Simulation summary

an O vacancy near the interface of orthorhombic HfO2(100) on amorphous SiO2 (0.7 Å into the orthorhombic HfO2 from interface 1, at a site bonded to 2 Hf) was studied in HISS (remark: one site in one model; a lower state of another sort isn't counted; the same calculation in HSE06 missed its lab check), where its disproportionation energy U_eff for 2 D^q → D^(q+1) + D^(q−1), q = +1 equals 0.54 eV.
thermal ALD of Ru on Ru(0001) from RuH2(PF3)4, then O2 (doses: 10 Pa for 2 s then 100 Pa for 10 s, with 5 s purges) was studied in a mean-field microkinetic model on r2SCAN+rVV10//rev-vdW-DF2 (worse than guessing on published processes) (remark: this model missed its lab check; near this end, growth that counts as self-limited may still rise with the dose), where its ALD window start temperature (temperature scan 50 to 400 °C) equals 225 °C and its upper temperature limit of the ALD window (scanned from 50 to 400 °C) equals 225 °C.
Within HISS, a Si dangling bond (backed by three C) with N in place of the Si near the interface of SiO2 on the polar faces of 4H-SiC (model 2) (0.8 Å into the 4H-SiC from interface 1, the Si face, (0001), of 4H-SiC against SiO2) (remark: one site in one model; not checked against measurements) is found to have a passivation reaction energy (negative if exothermic) exchanging atoms with N2 molecules and Si (Fermi level at mid-gap of 4H-SiC) of 3.33 eV.
polar o-HfO$_2$ with 6.25% of the cations replaced by Ho and 1.56% of the O sites left vacant as compensation (stress-free, one quasi-random Hf30Ho2O63 cell, uniform polarization reversal with oxygen crossing the cation planes, through Pbcm) was studied in GGA-PBEsol (remark: not checked against measurements), where its activation barrier for ferroelectric switching equals 164.4 meV per formula unit, its ΔE between final and initial polarization states, E$_{final}$ − E$_{initial}$, with dopants kept on their original sites equals 2.9 meV per formula unit and its c-axis spontaneous polarization, half the polarization change on switching equals 67.0 μC/cm².
an extra Co atom in amorphous Na2Si2O5 (charge +3, Fermi level at mid-gap, mean over cells' lowest sites) was studied in HSE06 on r2SCAN geometries (remark: not checked against measurements; a learned potential made the glass), where its insertion energy relative to an isolated Co atom equals -0.73 eV.
The (N$_{O}$–H$_{i}$) defect complex in polar orthorhombic HfO$_2$ [Pca2$_1$] (charge +1, spin 1/2, on the O site with 3 Hf at a mean 2.10 Å, about C1 symmetry, nucleus: Hf with 6 O at 2.02 to 2.21 Å and 1 N at 2.49 Å, 2.49 Å from the atom with the most spin) was studied in DD-PBE0 on HSE06 geometries (remark: this charge is never the stable one; the electron may be partly the host's own; the isotropic part lacks core polarization), where its isotropic component of the ¹⁷⁷Hf hyperfine tensor equals 9.80 MHz and its dipolar ¹⁷⁷Hf hyperfine coupling constant T (A∥ = a$_{iso}$ + 2T) equals 7.45 MHz.
Within r2SCAN+rVV10, the etch step (*N)2(*NH)Si(CH3) + HF(g) → (*N)2(*NH)SiF + CH4(g) (HF replacing CH3) on (0001) surface of β-Si$_3$N$_4$ terminated by NH$_2$ (6.0 nm⁻²) and NH (6.0 nm⁻²) (1.50 nm² cell) is found to have an E$_{HOMO}$ − E$_{vac}$ of the slab before reaction of -4.31 eV, a lowest unoccupied level of the slab relative to the vacuum level before reaction of -0.57 eV, an E$_{HOMO}$ − E$_{vac}$ of the slab (after the step, any gaseous product desorbed) of -4.52 eV and a slab LUMO energy vs. vacuum after reaction, with any gas-phase product removed of -0.61 eV.
A Mo atom (bonded to 6 C) of intact adsorbed Mo(CO)6 on bare C54-phase TiSi$_2$(001) (coverage 0.64 per nm²) was studied in r2SCAN ΔSCF on r2SCAN+rVV10 geometries (remark: its lab check passed, but had no case like this; the thin slab distorts; the surface is metastable, as it has a lower form; its calibration, in a metal, may not carry over; at best metastable, as a reacted form is lower; less sure for a transition metal in a compound), where its Mo 3d5/2 BE (vs. E$_F$, one-point calibration to experiment) equals 227.98 eV.
the reaction Al(CH3)2Cl* → Al(CH3)2* + Cl* on Al-terminated RuAl(100) precovered with 2.5 (EtCp) per nm² (1.61 nm² cell) was studied in rev-vdW-DF2 (remark: the saddle has no imaginary mode on a rigid slab; the layer rearranges into a higher form than its reference, and a lower one may exist; the search may have missed a lower arrangement of the layer), where its transition-state Al–Cl bond length for the bond being broken equals 3.41 Å, its net QTAIM charge on the adsorbate in the transition state equals -0.06 e and its ZPE correction to the forward barrier equals -0.04 eV.
the dissociation of adsorbed CCO into adsorbed C2 and O on O-precovered Mo(321) (18.9 O atoms per nm²) (1.11 nm² cell) was studied in r2SCAN+rVV10//rev-vdW-DF2 (remark: the same calculation in rev-vdW-DF2 missed its lab check on clean surfaces' barriers; the surface itself rearranges; the layer rearranges into a higher form than its reference, and a lower one may exist; an adsorbed state may be short-lived; the layer has a lower arrangement that the search missed; the barrier may be too high, as the path starts above the reactants' lowest state; counts from the reactant's rearranged layer; the top may be too high, as its layer is in a higher form than the reactant's; may include a further rebuilding of the surface), where its transition-state energy relative to the separately adsorbed products equals 2.52 eV.
the reaction Sc(Me-amd)Cp2(g) + SiH3Cl(g) → ScSi(s) + 5/2 CpH(g) + 3/2 HCN(g) + 9/4 H2(g) + 1/4 N2(g) + HCl(g) (Me-amd: N,N'-dimethylacetamidinate) was studied in CCSD(T) with measured sublimation enthalpies and rev-vdW-DF2's formation energy of the solid, where its reaction enthalpy at 298 K equals 5.90 eV.
An O atom (bonded to 2 In and 2 Zn; 3.73 Å from the defect) at an O vacancy holding two H (charge +2; as one H on metal and a hydroxyl; the missing O was bonded to 4 In; nearest metals In at 2.1 Å, In at 2.3 Å, In at 2.5 Å, In at 2.6 Å and Ga at 3.3 Å) in amorphous In-Ga-Zn-O (In:Ga:Zn = 4:1:1) was studied in r²SCAN (remark: such values missed their lab check; a learned potential made the glass), where its C_Q (e²qQ/h) of ¹⁷O equals 2.91 MHz and its asymmetry parameter η of the electric field gradient tensor equals 0.37.